Cu4AuSn (C2) by r²SCAN (remark: doubtful) => mixing energy relative to Au5Sn and Cu5Sn in the R32 structure -19.03 meV/atom
L11 PtCu, Sn replacing Pt (Sn(Pt)), 1 in 16 by PET-MAD-S 1.6 (machine-learned potential) => ΔE_sub 0.3 eV
PdGeS3, Fe replacing Pd (Fe(Pd)) in a sheet, 1 in 4 by MGGAC (remark: doubtful) => total spin moment m_s of the cell 4 μB, largest on-site spin moment 3.349 μB
NiAl2O4 (I41/amd), C replacing O (C(O)), 1 in 16 by r²SCAN => near-Fermi-level density of states (DOS, window half-width ≈ 0.4 eV) 0.029 states/eV per atom, DOS spin polarization near E_F -71.96 %, total spin moment m_s of the cell 6 μB, largest on-site spin moment 1.665 μB
In2GaP2As (P-3m1) by r²SCAN => lattice parameter along the a axis 3.831 Å, cell parameter along the c axis 9.486 Å
AuCuIn2Sn4 (P2/m) by r²SCAN => lattice parameter along the a axis 5.872 Å, lattice constant b 4.334 Å, cell parameter along the c axis 7.843 Å, ρ 8.030 g cm⁻³, mean nearest-neighbor separation 2.763 Å, mean interatomic distance between gold and its 8 nearest neighbouring atoms 2.879 Å
MnCoGe (P31m), neutral Ge-site vacancy (V(Ge)) (next to 6 Co and 3 Mn), 27-atom cell, from the pure elements by vdW-DF2 (remark: doubtful: it includes the strain energy of another functional's geometry) => E_f -0.6 eV
MoRu3Ni4 (Cm), neutral interstitial B (B(i)), 24-atom cell by r²SCAN => largest atomic shift in the host crystal 0.231 Å
ZrTiNb2Si8 (C222) by optB88-vdW => calculated electronic band gap 0.0 eV
ordered Cd0.6Hg0.4S (Imm2), (010) surface plane, 10.3 Å film by r²SCAN => VBM depth below vacuum 6.1 eV
In8Se, (100) surface slab, about 11 Å thick, with Fe for the outermost In by GGA-PBEsol => electron work function 4.4 eV
ScMn3Ni8 (P3m1), Zn replacing Ni (Zn(Ni)) (site 1 of 4), 1 in 24 by r²SCAN => lattice parameter along the a axis 4.739 Å, cell parameter along the c axis 7.676 Å, ⟨d_NN⟩ (dopant site, 6-fold coordination) 2.378 Å, atomic volume change ΔΩ/Ω_0 0.605 %